We ran r2SCAN+D3(BJ) on S-site Sb (Sb_S) (site 2 of 3) in trigonal PtSSe (P3m1) (8.33% Sb doping) and found that its density of states within about 0.4 eV of the Fermi level is 0.173 states/eV per atom. We ran HSE06@PBE on a neutral Zn-on-Cd antisite (site 2 of 2) in Cd2Zn3S4Se (Cm) (30-atom cell) and found that its calculated widest gap near the Fermi level is 2.157 eV and its calculated gap between filled and empty levels is 2.157 eV. When the (10-10) surface of AuCuSb2 (P-3m1) (3.8 Å film) is calculated with DFT (PBE), the work function is 4.07 eV. When a neutral vacant C site (Va_C) (next to 4 Ta) in trigonal C2SiTa (P3m1) (32-atom simulation cell, with respect to the elemental phases) is calculated with PET-MAD-S 1.6 (machine-learned potential), the formation energy is 1.39 eV. When Ga2AlAsSb2 (Imm2) is calculated with PET-OMat-S (machine-learned potential), the volume is 27.9 Å³ per atom. We ran rSCAN on a sheet of beta-MgCl2 (P-3m1) (1 layer) and found that its electron affinity is 1.76 eV. When the (001) facet of ferruccite (BF4Na) (Cmcm) (13.8 Å thin film) is calculated with PBE+D3(BJ), the calculated band gap is 7.92 eV. We ran DFT-LDA on the WC-type NNb (11-20) surface (5.8 Å thin film) and found that its density of states within about 0.2 eV of the Fermi level is 0.589 states/eV per atom. We ran DFT (PBE) on the monoclinic InO3Sc (100) surface (C2/m) (5.8 Å thin film) and found that its surface energy is 0.80 J/m². When a neutral vacant Ta site (Va_Ta) in tetragonal C2TaZr (P4/mmm) (32-atom simulation cell, with respect to the elemental phases) is calculated with DFT (PBE), the formation energy is 5.62 eV. When the cubic GeRu (110) surface (Pm-3m) (8.6 Å thin film) is calculated with DFT (PBE), the surface energy is 1.30 J/m². When the rock-salt PbTe (110) surface (Fm-3m) (9.1 Å thin film) is calculated with r2SCAN+rVV10 (remark: doubtful: it includes the strain energy of another functional's geometry), the surface energy is 0.42 J/m².